Simulation summary

| Crystal | Symmetry | System | Theory | Result |
|---|---|---|---|---|
| Sc3NiPt2 | P-3m1 | - | PET-OMAD-S (machine-learned potential) | shear modulus (Hill average) 44.01 GPa; Young's modulus (Hill average) 118.5 GPa; highest zone-centre vibration of the computed cell 247.5 cm⁻¹; energy of mixing from ScNi and ScPt in the Pm-3m structure -14.35 meV/atom; Poisson's ratio (Hill average) 0.346; longitudinal speed of sound in a polycrystal 4.392 km/s |
| ordered Ge0.25Si0.75 | P2/m | -1% biaxial strain in the (010) plane | hybrid DFT (HSE06) | theoretical smallest direct gap 0.710 eV; energy relative to the unstrained cell 2.834 meV/atom; mean in-plane stress, positive in tension -2.215 GPa |
| AgAuInAlS2Se2 | C2 | - | DFT (PBEsol) | volume 23.7 Å³/atom |
| GaAl2BP4 | Pmm2 | - | hybrid DFT (HSE06) | theoretical smallest direct gap 1.692 eV |